Simulation summary

MnPd₇Au₄ (P1̄) by r2SCAN -> DOS at EF with SOC 0.48 per eV per atom
MgCoF6 (R-3) by r2SCAN+U -> largest on-site spin moment (sphere-integrated) 0.88 μB